First-principles data

At the PET-OMAD-S+D3(BJ) (machine-learned potential) level, C14H12N2O4 (#2) (+1.6% biaxial strain in (001), no Poisson relaxation) shows a total energy per atom referenced to zero strain of 0.822 meV/atom and a mean biaxial stress (tension positive) of 0.874 GPa.

According to r²SCAN, CrRhNi2 (#22) ((001) in-plane biaxial strain of -1.2%) (remark: doubtful) has a maximum first-shell bond length around chromium of 2.571 angstrom and a strain perpendicular to the (001) plane of 1.211 %.

According to PET-OMat-S (machine-learned potential), Co5Cu (#187) (remark: without LO-TO splitting) has an ω_max(Γ) of 275 cm-1.

According to TASK, AsGaO3 (#99) has a hole conductivity effective mass (directional harmonic mean) of 0.977 mₑ.